Simulation summary

At the PBE+D3(BJ) level, Sn4Se3S5 (space group Cm) (+1.5% biaxial strain in the (001) plane) shows an average volume per atom of 24.0 Å³ per atom.

At the r2SCAN+rVV10 level, tungsten monophosphide (space group P-6m2, hexagonal) (P = 10 GPa) shows a density of states within about 0.2 eV of the Fermi energy of 0.331 states/eV per atom and a Fermi-surface average of v<sub>F</sub> of 7.550 10⁵ m/s.

At the HSE06@PBE level, AuLiTe (space group Fddd, orthorhombic) shows a computed smallest direct gap of 2.358 eV.

According to PBEsol0, CaO<sub>6</sub>SrTi<sub>2</sub> (space group Cmcm, orthorhombic) has a computed energy gap of 4.12 eV.